At the vdW-DF2 level, ScY2Ga2N5 [R3m] (remark: doubtful: it includes the strain energy of another functional's geometry) shows an E$_{form}$ of -1.2 eV per atom.

According to vdW-DF-cx, HfZrTa$_2$Si$_2$ [Fmm2, No. 42] has a density of states N(E) averaged over approximately E$_F$ ± 0.2 eV of 0.552 states/eV per atom.

According to r²SCAN, CaLaAu2As2 [P-3m1] has a lowest optical-branch frequency at the BZ center (negative for an imaginary mode) of 54.74 cm-1.

According to r²SCAN, Ga$_2$Al$_3$P$_4$As [Imm2, No. 44] has a V/N of 21 A^3/atom.

According to GGA-PBEsol, SnCo$_3$Ge$_2$ [P6/mmm, No. 191] (remark: without LO-TO splitting) has a highest Γ-point phonon frequency of 321 cm-1.

At the PET-MAD-S 1.6 (machine-learned potential) level, FrTl$_2$TaO$_4$ [I$\bar{4}$2m, No. 121] shows a V/N of 23 A^3/atom.

At the evGW@r2SCAN level, CuBC$_4$N$_4$ (copper(I) tetracyanoborate) [P$\bar{4}$3m, No. 215] ((001) biaxial strain, ε = -2.4%) shows a computed direct gap E$_g$,dir of 6.433 eV.

At the r2SCAN-L level, YZnCuSi$_2$ [I$\bar{4}$m2, No. 119] shows a density of states N(E) averaged over approximately E$_F$ ± 0.2 eV of 0.308 states/eV per atom.